crystal  space group  system  method  result
Li2RhF6  P4_2/mnm  -  r2SCAN  calculated min. direct gap 0.29 eV
SrCa(O2)2  C2  at 300 K  r2SCAN  phononic part of the thermal conductivity for heat flow along the crystallographic a axis 5.9 W m-1 K-1; lattice thermal conductivity along [010] 5.5 W m-1 K-1; phonon thermal conductivity parallel to c 5.0 W m-1 K-1
Bi6ZrO8(PO4)2  C2  -  r2SCAN  Froehlich coupling parameter of the electron polaron 2.63; electron-polaron binding energy E_b 128 meV; effective mass of the electron polaron 1.0 m₀; α_h 5.38; polaron binding energy E_p (holes) 271 meV; mean energy of the longitudinal polar phonons 47 meV
SrZrV2O8  P-3m1  negative charge carriers (e⁻)  r2SCAN + SOC  Seebeck coefficient at 300 K and a carrier concentration of 1e+18 cm⁻³ -589 μV/K; Seebeck coefficient at 300 K and a carrier concentration of 1e+19 cm⁻³ -392 μV/K; Seebeck coefficient at 300 K and a carrier concentration of 1e+20 cm⁻³ -211 μV/K; Seebeck coefficient at 300 K and a carrier concentration of 1e+21 cm⁻³ -78 μV/K